DFT results

Within DFT (PBEsol), diffusion of the Al vacancy along the Σ7 (321)[-111] symmetric tilt grain boundary in CsCl-type RuAl (remark: not checked against measurements; not relaxed in its magnetic state) is found to have a segregation energy from the same defect in bulk RuAl (negative if bound) of -1.58 eV.